At the rVV10 level, Ti2Te3 (R-3m) shows a density of states within about 0.2 eV of the Fermi energy of 1.045 states/eV per atom, a spin polarisation in the vicinity of the Fermi level of 74.56 % and a largest single-site spin moment (m_max) of 0.826 μB.

According to r2SCAN+SOC, Ca2La4CoNi3 (Cm) (+2% biaxial strain in the (001) plane) has a density of states within about 0.2 eV of the Fermi energy of 0.829 states/eV per atom, a strain energy of 4.815 meV atom⁻¹ and a mean biaxial stress (tension positive) of 1.380 GPa.

At the GGA-PBEsol level, SrAg2P4 (I4/mmm) (on the lattice of SrPd2P4) shows a density of states within about 0.2 eV of the Fermi energy of 0.383 states/eV per atom.

At the HSEsol level, In2NiCu (P4/mmm) shows a density of states within about 0.2 eV of the Fermi energy of 0.201 states/eV per atom and a mean carrier speed at the Fermi energy of 11.72 10⁵ m/s.

According to TM, MgAu2Ga (P4/mmm) has a density of states within about 0.2 eV of the Fermi energy of 0.281 states/eV per atom.

At the BEEF-vdW level, TiRh2 (Cmmm) (+1% biaxial strain in the (001) plane, other dimensions held) shows a density of states within about 0.2 eV of the Fermi energy of 0.746 states/eV per atom, a strain energy of 3.418 meV atom⁻¹ and a mean biaxial stress (tension positive) of 4.264 GPa.

According to DFT-LDA, BaRhAg2 (R3m) has a density of states within about 0.2 eV of the Fermi energy of 0.495 states/eV per atom and a mean carrier speed at the Fermi energy of 5.447 10⁵ m/s.

At the DFT-LDA level, infinite-layer SrCuO2 (P4/mmm) (-0.8% biaxial strain in the (001) plane) shows a density of states within about 0.2 eV of the Fermi energy of 0.166 states/eV per atom, a mean carrier speed at the Fermi energy of 7.074 10⁵ m/s, a strain energy of 2.086 meV atom⁻¹ and a mean biaxial stress (tension positive) of -3.396 GPa.

According to r2SCAN meta-GGA, Au5In (P-62m) has a density of states within about 0.2 eV of the Fermi energy of 0.292 states/eV per atom, a Drude ħω_p (rms average over x, y and z) of 7.833 eV, a basal-plane Drude plasma energy ħω_p of 7.332 eV, a c-axis unscreened plasma energy of 8.750 eV, a ρ × λ (directional average) of 10.30 10⁻¹⁶ Ω m² and a bulk resistivity × MFP, basal plane of 11.37 10⁻¹⁶ Ω m².

According to LAK, C49 zirconium disilicide (+3% uniaxial strain along [100], other dimensions held) has a density of states within about 0.2 eV of the Fermi energy of 0.258 states/eV per atom.

According to r2SCAN meta-GGA, NbVAl6 (P4/mmm) has a density of states within about 0.2 eV of the Fermi energy of 0.171 states/eV per atom.

At the HSE06 hybrid DFT level, Nb5CN4 (P-6m2) shows a density of states within about 0.2 eV of the Fermi energy of 0.218 states/eV per atom.

According to HSE06 hybrid DFT, ZrMoSe3Te (P3m1) (+1% biaxial strain in the (0001) plane) has a density of states within about 0.2 eV of the Fermi energy of 0.179 states/eV per atom.

According to MS-B86bl, TaVB4 (P6/mmm) has a density of states within about 0.2 eV of the Fermi energy of 0.382 states/eV per atom.

According to r2SCAN+SOC, LiAgAsCl6 (C2) (remark: doubtful: the average over energy may be far from the value at the Fermi level itself, and can even change the other way) has a density of states within about 0.2 eV of the Fermi energy of 0.448 states/eV per atom.

At the HSE06 hybrid DFT level, PtTiCuAl3 (Pmm2) shows a density of states within about 0.2 eV of the Fermi energy of 0.340 states/eV per atom.

According to r2SCAN meta-GGA, LaScNi2Sn2 (P-3m1) (+0.75% shear strain between [11-20] and [0001]) has a density of states within about 0.2 eV of the Fermi energy of 0.428 states/eV per atom, a strain energy of 0.175 meV atom⁻¹ and a shear stress τ of 0.358 GPa.

At the r2SCAN meta-GGA level, TaAg2In (P2/m) shows a density of states within about 0.2 eV of the Fermi energy of 0.507 states/eV per atom, a mean carrier speed at the Fermi energy of 4.013 10⁵ m/s, a Drude ħω_p (rms average over x, y and z) of 4.308 eV and a ρ × λ (directional average) of 14.97 10⁻¹⁶ Ω m².

At the GGA-PBEsol level, TiCoSi (P-62m) shows a density of states within about 0.2 eV of the Fermi energy of 0.717 states/eV per atom.

According to MS-B86bl, Ti2SSeTe2 (Pm) has a density of states within about 0.2 eV of the Fermi energy of 0.348 states/eV per atom.

According to DFT-LDA, LaTi2Ga2 (I4/mmm) (on the lattice of LaSc2Ga2) has a density of states within about 0.2 eV of the Fermi energy of 1.540 states/eV per atom, a spin polarisation in the vicinity of the Fermi level of 3.71 % and a largest single-site spin moment (m_max) of 0.202 μB.

According to GGA-PBEsol, Ca4Au (Pm-3m) (on the lattice of Ca4Ni) has a density of states within about 0.2 eV of the Fermi energy of 0.981 states/eV per atom, a Drude ħω_p (rms average over x, y and z) of 3.102 eV and a ρ × λ (directional average) of 26.28 10⁻¹⁶ Ω m².

According to HSE06 hybrid DFT, In3Ir2Ag (P4/mmm) has a density of states within about 0.2 eV of the Fermi energy of 0.282 states/eV per atom.

According to HSE06 hybrid DFT, Cu6ZnGa (P-6m2) has a density of states within about 0.2 eV of the Fermi energy of 0.216 states/eV per atom.